DFT-r2SCAN predicts that an O atom (bonded to 1 In and 3 Zn; 1.96 Å from the defect) at two interstitial H from a split H2 (charge 0; as one H on metal and a hydroxyl; the metals nearest to either H are Zn at 1.6 Å, Zn at 1.7 Å, Zn at 2.5 Å, Zn at 2.5 Å and In at 2.7 Å) in amorphous In-Zn oxide (In:Zn = 1:3) (remark: not checked against measurements; a learned potential made the glass; includes a lasting rearrangement of the glass; with the core hole its sign may differ) has an O 1s BE shift (initial state only) vs. mean O BE of the defect-free film of 0.21 eV and a defect-induced initial-state shift in the O 1s binding energy of the same atom of 0.53 eV.
DFT-r2SCAN predicts that an O atom (bonded to 4 In; 3.00 Å from the defect) at an O vacancy (charge 0; the missing O was bonded to 2 In and 2 Zn; nearest metals In at 1.7 Å, In at 2.0 Å, Zn at 2.1 Å, Zn at 2.5 Å and In at 3.6 Å) in amorphous ternary oxide containing indium and zinc in a mole ratio of 1 to 1 (remark: not checked against measurements; a learned potential made the glass; with the core hole its sign may differ) has an O 1s BE shift (initial state only) vs. mean O BE of the defect-free film of -0.13 eV and a defect-induced initial-state shift in the O 1s binding energy of the same atom of 0.05 eV.